Simulation summary

| formula | system | theory | remark | result |
|---|---|---|---|---|
| amorphous Si3N4 with 4.3 NH2 and 4.3 NH per nm² | bis(ethylcyclopentadienyl)ruthenium adsorbed on a full inhibitor layer of butanoic acid (bound by nPrCOOH + NH2* → C4H7O2* + NH3; 4.3 per nm²), 1.16 nm² cell | transition-state theory on rev-vdW-DF2//r2SCAN+rVV10 | not checked against measurements; one patch of a glass that a learned potential made; the slab has a lower form; with estimated vibrations | Arrhenius activation energy for molecular desorption (250 °C) 0.63 eV; base-10 logarithm of the rate constant for desorption of the intact molecule in s⁻¹ at 150 °C 10.7; base-10 logarithm of the rate constant for desorption of the intact molecule in s⁻¹ at 250 °C 12.2 |
| bare tungsten(110) | (tert-butylimido)tris(dimethylamido)tantalum adsorbed on a full inhibitor layer of aniline (bound by aniline → C6H6N* + ½ H2; 2.0 per nm²), slab cell with a surface area of 1.48 nm² | transition-state theory on optB88-vdW//r2SCAN+rVV10 | not checked against measurements; with estimated vibrations | Arrhenius activation energy for molecular desorption (250 °C) 1.15 eV; base-10 logarithm of the rate constant for desorption of the intact molecule in s⁻¹ at 150 °C 6.1; base-10 logarithm of the rate constant for desorption of the intact molecule in s⁻¹ at 250 °C 8.7; base-10 logarithm of the rate constant for desorption of the intact molecule in s⁻¹ at 350 °C 10.5 |
| amorphous Al2O3 with 7.2 OH per nm² | bis(tert-butylimido)bis(dimethylamido)molybdenum adsorbed on a full inhibitor layer of aniline (bound by aniline + OH* → C6H6N* + H2O; 4.5 per nm²), less one molecule per cell,, 1.11 nm² cell | transition-state theory on ωB97M-V//r2SCAN+rVV10 | not checked against measurements; crowded by its periodic images; one patch of a glass that a learned potential made; the slab has a lower form; with estimated vibrations | Arrhenius activation energy for molecular desorption (250 °C) 0.86 eV; base-10 logarithm of the rate constant for desorption of the intact molecule in s⁻¹ at 150 °C 9.4; base-10 logarithm of the rate constant for desorption of the intact molecule in s⁻¹ at 250 °C 11.4; base-10 logarithm of the rate constant for desorption of the intact molecule in s⁻¹ at 350 °C 12.7 |
| bare ruthenium(0001) | tricarbonyl(2,3-dimethylbutadiene)ruthenium adsorbed on a full inhibitor layer of bis(dimethylamino)dimethylsilane (bound by SiMe2(NMe2)2 → SiC6H17N2* + ½ H2; 1.9 per nm²), less one molecule per cell,, slab cell with a surface area of 1.57 nm² | transition-state theory on r2SCAN+rVV10 | not checked against measurements; with estimated vibrations | Arrhenius activation energy for molecular desorption (250 °C) 3.78 eV; log10 of the prefactor of molecular desorption in s⁻¹ at 250 °C 19.8; base-10 logarithm of the rate constant for desorption of the intact molecule in s⁻¹ at 150 °C -25.3; base-10 logarithm of the rate constant for desorption of the intact molecule in s⁻¹ at 250 °C -16.7; base-10 logarithm of the rate constant for desorption of the intact molecule in s⁻¹ at 350 °C -10.8 |
| amorphous SiO2 with 4.1 OH per nm² | butylphosphonic acid adsorbed, 1.45 nm² cell | transition-state theory on r2SCAN+rVV10 | not checked against measurements; one patch of a glass that a learned potential made; the slab has a lower form | Arrhenius activation energy for molecular desorption (250 °C) 1.54 eV; log10 of the prefactor of molecular desorption in s⁻¹ at 250 °C 20.7; base-10 logarithm of the rate constant for desorption of the intact molecule in s⁻¹ at 150 °C 2.3; base-10 logarithm of the rate constant for desorption of the intact molecule in s⁻¹ at 250 °C 5.8; base-10 logarithm of the rate constant for desorption of the intact molecule in s⁻¹ at 350 °C 8.2; base-10 logarithm of the rate constant for desorption of the intact molecule in s⁻¹ at 450 °C 9.9 |
| amorphous HfO2 with 6.7 OH per 100 Å² of surface | methoxo(methyl)bis(methylcyclopentadienyl)hafnium adsorbed on a full inhibitor layer of acetylacetone (enol) (bound by Hacac + OH* → C5H7O2* + H2O; 3.3 per nm²), slab cell with a surface area of 1.19 nm² | transition-state theory on ωB97M-V//r2SCAN+rVV10 | not checked against measurements; one patch of a glass that a learned potential made; with estimated vibrations | Arrhenius activation energy for molecular desorption (250 °C) 0.75 eV; base-10 logarithm of the rate constant for desorption of the intact molecule in s⁻¹ at 150 °C 9.8; base-10 logarithm of the rate constant for desorption of the intact molecule in s⁻¹ at 250 °C 11.6; base-10 logarithm of the rate constant for desorption of the intact molecule in s⁻¹ at 350 °C 12.7 |
| O-terminated TiN(111) with 1 ML O on the sites of the next N layer and H on 1/3 of the O atoms | MoF6 adsorbed, slab cell with a surface area of 0.93 nm² | transition-state theory on optB88-vdW//r2SCAN+rVV10 | not checked against measurements; includes a rearrangement of the surface | Arrhenius activation energy for molecular desorption (250 °C) 1.76 eV; base-10 logarithm of the rate constant for desorption of the intact molecule in s⁻¹ at 150 °C -4.6; base-10 logarithm of the rate constant for desorption of the intact molecule in s⁻¹ at 250 °C -0.5; base-10 logarithm of the rate constant for desorption of the intact molecule in s⁻¹ at 350 °C 2.2; base-10 logarithm of the rate constant for desorption of the intact molecule in s⁻¹ at 450 °C 4.1 |
| bare molybdenum(110) | C6H6 adsorbed, slab cell with a surface area of 1.12 nm² | transition-state theory on optB88-vdW//r2SCAN+rVV10 | not checked against measurements | Arrhenius activation energy for molecular desorption (250 °C) 2.34 eV; base-10 logarithm of the rate constant for desorption of the intact molecule in s⁻¹ at 150 °C -10.7; base-10 logarithm of the rate constant for desorption of the intact molecule in s⁻¹ at 250 °C -5.3; base-10 logarithm of the rate constant for desorption of the intact molecule in s⁻¹ at 350 °C -1.7; base-10 logarithm of the rate constant for desorption of the intact molecule in s⁻¹ at 450 °C 0.8 |
| bare copper(111) | tetrakis(tert-butoxo)hafnium adsorbed on a full inhibitor layer of 3-hexyne (bound by hexyne → C6H9* + ½ H2; 2.7 per nm²), slab cell with a surface area of 1.48 nm² | transition-state theory on optB88-vdW//r2SCAN+rVV10 | not checked against measurements; the inhibitors move aside, over an unknown barrier; with estimated vibrations | Arrhenius activation energy for molecular desorption (250 °C) 1.27 eV; base-10 logarithm of the rate constant for desorption of the intact molecule in s⁻¹ at 150 °C 5.7; base-10 logarithm of the rate constant for desorption of the intact molecule in s⁻¹ at 250 °C 8.6; base-10 logarithm of the rate constant for desorption of the intact molecule in s⁻¹ at 350 °C 10.6 |